DFT results

HfNiAuAl (space group P-3m1) / DFT (r2SCAN) (remark: metallic, and in good metals electrons carry most of the heat) / ratio of bulk to shear moduli (K/G) 2.15 / longitudinal sound velocity 4.69 km s⁻¹ / vt 2.51 km s⁻¹ / average sound velocity 2.81 km s⁻¹ / Debye characteristic temperature 330 K / minimum lattice thermal conductivity κ_min 0.84 W/m-K
SrLa4Au5 (space group P4/mmm) / DFT (r2SCAN) (remark: metallic, and in good metals electrons carry most of the heat) / ratio of bulk to shear moduli (K/G) 2.98 / longitudinal sound velocity 3.03 km s⁻¹ / vt 1.46 km s⁻¹ / average sound velocity 1.64 km s⁻¹ / Debye characteristic temperature 163 K / minimum lattice thermal conductivity κ_min 0.37 W/m-K
BaBi2Te4 (space group Cmcm) / r2SCAN+rVV10 / ratio of bulk to shear moduli (K/G) 2.59 / longitudinal sound velocity 3.00 km s⁻¹ / vt 1.52 km s⁻¹ / average sound velocity 1.70 km s⁻¹ / Debye characteristic temperature 152 K / minimum lattice thermal conductivity κ_min 0.30 W/m-K
CeIr2Ge2 (space group P4/nmm) / DFT (r2SCAN) (remark: metallic, and in good metals electrons carry most of the heat) / ratio of bulk to shear moduli (K/G) 2.58 / longitudinal sound velocity 4.44 km s⁻¹ / vt 2.24 km s⁻¹ / average sound velocity 2.52 km s⁻¹ / Debye characteristic temperature 285 K / minimum lattice thermal conductivity κ_min 0.72 W/m-K